{"compound": "tetragonal barium peroxide(001) surface", "system": "16.9 Å film", "method": "HSE06@PBE", "ionization energy [eV]": 5.72}